Computed values

the LaScTiIr<sub>2</sub> (100) surface (I-4m2) (film 4.3 angstroms in thickness) was studied in DFT (r2SCAN), where its calculated band-gap energy equals 0.00 eV.
The (100) surface of Sr2Fe2OSe2F2 (I4/mmm) (4.0 Å film) was studied in DFT (r2SCAN), where its γ<sub>surf</sub> equals 0.66 J m-2.
The Fe<sub>Ir</sub> defect in Sr<sub>2</sub>IrCoSi<sub>2</sub> (P-4m2) (substitution level 1/4) was studied in DFT (LDA), where its electronic DOS in a window of about ±0.4 eV centered on the Fermi energy equals 0.600 states/eV per atom.
Fe<sub>2</sub>Ir<sub>3</sub> (R-3m) was studied in DFT-PBEsol, where its K<sub>0</sub> equals 281 GPa.